Crystal, Functional, Remark, Result
O diffusion along the Σ17 (530)[001] symmetric tilt grain boundary in bcc Mo, r2SCAN, this method missed its lab check, "activation energy Q for diffusion parallel to [001], incl. any defect formation 1.13 eV; activation energy Q for diffusion parallel to [3-50], incl. any defect formation 1.27 eV"
Si diffusion along the Σ5 (210)[001] symmetric tilt grain boundary in bcc W, r2SCAN, this method missed its lab check, "activation energy Q for diffusion parallel to [1-20], incl. any defect formation 4.58 eV"